| formula | space group | functional | remark | electron band mass [m_0] |
|---|---|---|---|---|
| AlScGe2O7 | C2 | r2SCAN | - | 0.44 |
| SrSnP2O8 | P-3 | PBEsol | doubtful | 0.60 |
| KLi2SbS4 | I-42m | HSE06 | - | 0.66 |
| Na2BiH | I4mm | PBEsol | - | 0.06 |
| HgCd3S2Se2 | Pmm2 | mBJ | - | 0.18 |
| GaNbO4 (gallium orthoniobate) | F-43m | PBEsol | doubtful | 0.88 |
| Fr2S3 | Cmc21 | r2SCAN | - | 0.67 |
| CsKS | P42/mmc | GAM | - | 0.36 |
| BeHgS2 | I-42d | r2SCAN | - | 0.24 |
| KAg3TiSe4 | P-43m | HSE06 | - | 0.65 |
| SrAl2S4 (strontium thioaluminate) | I422 | r²SCAN+D3(BJ)-ATM | - | 0.57 |
| InGaV2O8 | C2/m | r2SCAN | - | 3.30 |
| KIBr2 | P63/mmc | SCAN | - | 0.72 |
| Sr2ZnPbTe4 | P2/m | PBEsol | - | 0.26 |
| InAl4P5 | Imm2 | AK13 | - | 0.47 |
| KIrS2 | P-3m1 | PBEsol | - | 0.43 |
| MgPb2Zn2Se5 | I-4m2 | vdW-DF3-opt2 | - | 1.39 |
| Zn4Sb2IBr | I-4 | r2SCAN | - | 0.13 |
| Li2RuZnC6N6 | Fm-3m | r2SCAN | - | 0.82 |
| Cs3RbAu2P2 | Pm | PBEsol+D3(BJ) | - | 0.26 |
| KRb2TlCl6 | R-3 | r2SCAN | - | 0.92 |
| Ga5P4Sb | R3m | r2SCAN | doubtful: the gap is so narrow that the bands may be inverted | 0.19 |
| KRhSe2 | R-3m | LDA | - | 0.27 |
| Ba2SeH2 | P-3m1 | LDA | - | 0.60 |
| Sn3SbO4F3 | R3 | LDA | doubtful | 1.74 |
| PbMg2CdTeSSe2 | P1 | EV93 | - | 0.37 |
| Cu2Al2Te3Se | C2 | r2SCAN | - | 0.17 |
| BaSrZr2O6 | I-42m | r²SCAN+D3(BJ)-ATM | - | 0.71 |
| Cs2KOBr | P4/mmm | r2SCAN | - | 0.40 |
| Rb4AuICl2 | P2/m | SOGGA | doubtful | 0.72 |
| Ti2HgBr4 | C2/m | r2SCAN | doubtful: the gap is so narrow that the bands may be inverted | 1.60 |
| RbAsTe2 | R3m | PBEsol | - | 0.11 |